Formula; Symmetry; Case; Theory; Remark; Result
Al7AsP3Sb3; R3m; -; DFT-PBEsol; -; "arithmetic mean of the Voigt and Reuss shear moduli 35.63 GPa; Hill-averaged Young's modulus 90.76 GPa; elastic modulus C11 119.8 GPa; elastic modulus C12 41.55 GPa; elastic modulus C13 36.25 GPa"
Hf6Pd4TiZr; I4mm; -; hybrid DFT (HSE06); -; "density of states within about 0.4 eV of the Fermi energy 0.541 states/eV per atom; energy relative to the composition-weighted average of Hf3TiPd2 and Hf3ZrPd2 in their P4mm forms 5.476 meV per atom"
rock-salt ScP; Fm-3m; -; DFT-PBEsol; -; maximum phonon frequency at Γ (simulation cell) 330.8 cm⁻¹
Ni3Si; Pm-3m; [110] axis strained by +2%, remaining dimensions unchanged; hybrid DFT (HSE06); -; "density of states within about 0.2 eV of the Fermi energy 0.344 states/eV per atom; Fermi velocity averaged over the Fermi surface 1.926 10⁵ m/s; strain-induced change in total energy 4.782 meV per atom; uniaxial stress (tension positive) 7.189 GPa"
Cd2MgSe2Te2Zn; Cm; -; hybrid DFT (HSE06); -; calculated bandgap energy 1.74 eV
KO4Rb2Tc; I-4; at 10 GPa; DFT (r2SCAN); without LO-TO splitting; highest phonon wavenumber at q = 0 (without LO–TO splitting) 845 cm⁻¹
BaS5Sr4; I4/mmm; -; WC; -; hole conductivity effective mass (directional harmonic mean) 0.493 m_0
AlN2Sc; R3m; under biaxial strain of +3% in the (0001) plane, other dimensions fixed; BEEF-vdW; -; "strain-induced change in total energy 24.12 meV per atom; mean in-plane stress σ∥ (positive = tensile) 9.652 GPa"
GeSi; I2_13; using the SiSn cell parameters; DFT (r2SCAN); -; density of states within about 0.4 eV of the Fermi energy 0.136 states/eV per atom
FrLuSe2; R-3m; -; r²SCAN+D3(BJ)-ATM; -; static dielectric constant ε0 12.0
BrHIIn; R3m; -; HSE06+D3(BJ); doubtful: it relaxed to a cell whose proportions differ from the given one's by over 8%; lowest Γ-point phonon frequency excluding acoustic modes (imaginary reported as negative) 33.86 cm⁻¹
Ni2P2Zr; I4/mmm; under biaxial strain of +1% in the (100) plane; DFT-PBEsol; -; "density of states within about 0.2 eV of the Fermi energy 0.407 states/eV per atom; strain-induced change in total energy 2.810 meV per atom; mean in-plane stress σ∥ (positive = tensile) 3.299 GPa"
In5As2Sb3; R3m; +1.5% biaxial strain in the (11-20) plane, other dimensions held; PET-OMAD-S (machine-learned potential); -; "strain-induced change in total energy 4.734 meV per atom; mean in-plane stress σ∥ (positive = tensile) 1.514 GPa"
Re3S3SeTe2; Cm; -; DFT (LDA); -; magnetization M 0.00 Bohr magnetons per atom
CaNiRhSn2; I-4m2; -; SOGGA; -; density of states within about 0.2 eV of the Fermi energy 0.671 states/eV per atom
F2Ge4KMg2NaO10; C2/m; -; SevenNet-l3i5 (machine-learned potential); -; bulk modulus 42 GPa
C2InSiV4; P-6m2; -; MACE-MPA-0 (machine-learned potential); -; heat of formation -0.46 eV per atom
B2In3P4Sb; R3m; -; hybrid DFT (HSE06); -; heat of formation 0.10 eV per atom
Al5As4Sb; I-4m2; -; PET-OMat-S+D3(BJ) (machine-learned potential); -; heat of formation -0.32 eV per atom
B2 CoTi; -; +4.5% [001]/[110] shear strain; DFT (r2SCAN); without LO-TO splitting; highest phonon wavenumber at q = 0 (without LO–TO splitting) 257 cm⁻¹
As2La4Ni4PSb; Imm2; -; hybrid DFT (HSE06); -; density of states within about 0.4 eV of the Fermi energy 0.276 states/eV per atom
wurtzite ZnS; P63mc; +3% shear strain between [0001] and [11-20]; DFT-PBEsol; -; "strain-induced change in total energy 1.527 meV per atom; shear stress 0.850 GPa"
AlGa5P6; P3m1; -; DFT (r2SCAN); -; "lowest Γ-point phonon frequency excluding acoustic modes (imaginary reported as negative) 52.87 cm⁻¹; orientationally averaged electronic relative permittivity εr,∞ 9.008; directionally averaged long-wavelength refractive index 3.001; birefringence n∥ − n⊥ relative to the optic axis -0.010"
Cl4F2GeRb2; I4/mmm; using the Cs2GeF2Cl4 cell parameters; hybrid DFT (HSE06); -; calculated minimum direct band gap 4.534 eV